Calculated properties

Crystal & Space group & Functional & Calculated E$_{g}$^dir [eV] \\
\hline
lacunar spinel GaMo$_{4}$S$_{8}$ & F-43m & r2SCAN meta-GGA & 0.43 \\